DFT results

compound  system  method  remark  solution energy (taking up monoclinic ZrO2 and giving off monoclinic HfO2) [eV per Zr]
free-standing (001) slab of polar orthorhombic (Pca21) HfO2 with 6 cation layers  c as the polar axis, 1×2 supercell of area 52 Å², positive and negative faces capped with 2 OH⁻ and 2 H⁺ respectively, 1 Hf replaced by Zr in the cation layer nearest the negative face  PBEsol on r2SCAN+rVV10 geometries  not checked against measurements  -0.130